{"compound": "Ba₃VS₅", "space_group": "Pnma", "method": "r2SCAN+rVV10", "me* [m_e]": 16.00}
{"compound": "Zn₂InTaN₄", "space_group": "Pmn2₁", "method": "r2SCAN shifted to the HSE06 gap", "index of refraction for a-polarized light (589 nm)": 2.48, "index of refraction along b at a wavelength of 589 nm": 2.46, "real part of the refractive index for E ∥ c at 589 nm": 2.53}
{"compound": "Ba₃Mn₃N₅", "space_group": "P1̄", "method": "DFT-r2SCAN", "elastic tensor component C44 [GPa]": 51.4, "elastic tensor component C55 [GPa]": 31.9, "elastic tensor component C66 [GPa]": 29.9, "elastic tensor component C14 [GPa]": -1.3, "elastic tensor component C15 [GPa]": 6.4, "elastic tensor component C16 [GPa]": 9.6}
{"compound": "Sr₈Pd₃Pt₂", "space_group": "Cmmm", "method": "DFT-r2SCAN", "ρλ along the worst axis [×10⁻¹⁶ Ω m²]": 96.6}
{"compound": "Sr2MgPt4Al3", "space_group": "P-4m2", "method": "DFT-r2SCAN", "mean Sr Bader volume [Å³]": 18.0, "mean Mg Bader volume [Å³]": 6.3, "mean Pt Bader volume [Å³]": 33.6, "mean Al Bader volume [Å³]": 8.2}
{"compound": "BaYCuCoO₅", "space_group": "P4/nmm", "method": "r2SCAN+U", "remark": "One compound that might be among its lowest competing phases, Cu5Co19O32 (structure by analogy, space group R3m, with 56 atoms in its primitive cell), went uncalculated, so the energy above the hull may be too low", "energy above the ground-state hull [meV per atom]": 8}
{"compound": "Rb₂K₃IrO₆", "space_group": "C2/m", "method": "DFT-r2SCAN", "splitting between the top valence band and the next same-spin band [eV]": 0.00}
{"compound": "perovskite LaTmO₃", "method": "DFT-r2SCAN", "elastic tensor component C44 [GPa]": 73.1, "elastic tensor component C55 [GPa]": 74.9, "elastic tensor component C66 [GPa]": 81.8}